1. ordered In₀.₇₅Ga₀.₂₅Se (Cm), nanosheet, 2L: HSE06@PBE (remark: doubtful) electron affinity χ 4.43 eV
2. GaAlO₃ (Pmn2₁), (1 0 0) slab, 6.1 Å thin film: PBE+D3(BJ) (remark: doubtful: the cells may differ in a second way, such as a distortion that only some of them made, so their differences needn't come from the stated change) electron affinity χ 4.12 eV
3. ordered In₀.₅Ga₀.₅Se₀.₅Te₀.₅ (R3m), nanosheet, 2L: DFT-PBEsol (remark: doubtful) electron affinity χ 4.62 eV
4. β-Si3N4 (P63/m), (0001) surface, 7.3 Å film: DFT-r2SCAN electron affinity χ 3.55 eV; vs observed: Si3N4 (amorphous): electron affinity = 2 eV
5. Pb₄SnSe₅ (I4/mmm), (1 0 0) slab, 4.3 Å thin film: vdW-DF-cx electron affinity χ 3.28 eV
6. 2H-SiC (P63mc), (10-10) surface, 13.3 Å film, hydrogen-capped: DFT (LDA) electron affinity χ 2.61 eV
7. argutite (GeO₂), (1 0 1) slab, 7.3 Å thin film: DFT-PBEsol electron affinity χ 5.59 eV
8. Si (C2/m), (1 1 0) slab, d_slab = 10.2 Å, hydrogen termination: HSE06@PBE electron affinity χ 3.19 eV
9. Si₂CGe (Cm), (0 1 0) slab, 6.8 Å thin film: RPBE electron affinity χ 4.48 eV
10. scheelite-type ThGeO₄, (0 0 1) slab, 11.5 Å thin film: DFT-PBEsol electron affinity χ 3.03 eV
11. B₃NP₂ (Imm2), (1 0 0) slab, 7.5 Å thin film: DFT-r2SCAN electron affinity χ 4.58 eV
12. Ge₃C (P3m1), (112̄0) slab, 8.9 Å thin film: vdW-DF-cx electron affinity χ 4.35 eV
13. wurtzite HgTe (P63mc), (10-10) surface, 12.0 Å film: r²SCAN+D4 electron affinity χ 4.38 eV; vs observed: HgTe (F-43m): electron affinity = 5.5 eV
14. KI, thin film exposing the (001) face, ca. 10 Å thick, outermost potassium exchanged for cesium: PBE+D3(BJ) electron affinity χ 0.95 eV
15. Zn₂SO (P4/mmm), (1 1 0) slab, 7.1 Å thin film: DFT-PBEsol electron affinity χ 4.74 eV
16. zinc-blende BP (F-43m), (110) surface, 19.2 Å film: DFT-PBE electron affinity χ 4.88 eV